r²SCAN predicts that CrF2 (P21/c) has a net moment of 1.3 μB per atom.